{"compound": "Mg2Cd2ZnHgTe6", "space_group": "C2", "method": "HSE", "remark": "doubtful: it includes the strain energy of another functional's geometry", "ΔH_mix relative to MgCdHgTe3 (Imm2) and MgCdZnTe3 (Imm2) [meV atom⁻¹]": -0.611}